With TASK, we obtain for H interstitial near the o-HfO<sub>2</sub>(100)/a-SiO<sub>2</sub> interface (1.8 Å into the amorphous SiO2 from interface 1, bonded to 1 O at charge +1, bonded to 1 Si at charge -1) (remark: one site in one model; a metastable level in HSE06; the H stays a proton, with its electrons on the stack's own atoms; the same calculation in HSE06 missed its lab check) an ε(+1/0) above the valence band of orthorhombic-phase HfO<sub>2</sub> of 4.73 eV and an ε(0/-1) above the valence band of orthorhombic-phase HfO<sub>2</sub> of 1.21 eV.